DFT results

HSE06-D3(BJ)//r2SCAN+rVV10 predicts that the etch step (*O)3Si(CH3) + HF(g) + H2O(g) → (*O)2SiF(CH3) + *OH + H2O(g) (HF breaking the Si-O back bond, with H2O as the proton's relay) on α-cristobalite SiO₂(101) with 4.9 Si-CH₃ per 100 Å² (cell area 1.63 nm²) (remark: not checked against measurements; a better way to the gas may need less) has an E_des of the gaseous product of 0.14 eV.